DFT results

formula & symmetry & case & theory & remark & result \\
\hline
CoPt5Ni4 & P4/mmm & (110) surface, 3.8 Å film & r2SCAN meta-GGA & - & theoretical bandgap 0.00 eV \\
(010)-oriented orthorhombic Ge5Si3C2 surface & Imm2 & d_slab = 3.6 Å & DFT (PBEsol) & - & work function Φ 4.36 eV \\
(100)-oriented monoclinic Mo2As3 surface & P21/m & d_slab = 12.0 Å & PET-MAD-S 1.6 (machine-learned potential) & - & surface energy σ 1.07 J/m^2 \\
(010)-oriented monoclinic Zr8N2O surface & C2/m & d_slab = 7.6 Å & MACE-MPA-0 (machine-learned potential) & - & surface energy σ 1.87 J/m^2 \\
RaCd2P2 & I4/mmm & (101) surface, 12.2 Å film & HSE06 hybrid DFT & - & theoretical bandgap 1.18 eV \\
(10-10)-oriented hexagonal Mo2HfN3 surface & P6322 & d_slab = 8.7 Å & rMS-RPBEl & doubtful: the differences between the cells may be largely numerical noise or rounding & work function Φ 3.13 eV \\
D019 Ir3W & - & Ta substitutional on Ir (TaIr), substituted fraction x = 1/18 & r2SCAN meta-GGA & - & unit-cell parameter a 5.522 Å; c 4.415 Å; average distance from the dopant site to its 12 nearest neighbors 2.754 Å; relative change in volume per atom 1.033 % \\
Zr6NO2 & Pnnm & (001) surface, 14.6 Å film & MACE-MPA-0 (machine-learned potential) & - & surface energy σ 1.53 J/m^2 \\
tetragonal Fe6GeSi & P4/mmm & neutral vacant Fe site (VFe) (next to 8 Fe, 2 Ge and 2 Si), 32-atom simulation cell, with respect to the elemental phases & MACE-MPA-0 (machine-learned potential) & - & ΔEf 1.22 eV \\
TiMo3Si2C6 & P3m1 & N substituting for C (site 5 of 6), 1 in 24 & r²SCAN+SOC & doubtful: the cells may differ in a second way, such as a distortion that only some of them made, so their differences needn't come from the stated change & substitution energy E_sub -1.37 eV \\
BaPdZn2 & R3m & Ga substituting for Zn (site 2 of 2), 1 in 16 & DFT-LDA & - & DOS within ~0.4 eV of EF 0.524 states/eV per atom \\
(100)-oriented orthorhombic AlMnGe surface & Pnma & d_slab = 6.2 Å & r2SCAN meta-GGA & doubtful: a missing or small moment may come from starting with too little spin, or none & mean nearest-neighbor separation 2.451 Å; film thickness measured between the outermost atomic centers 4.748 Å; minimum interatomic distance 2.396 Å \\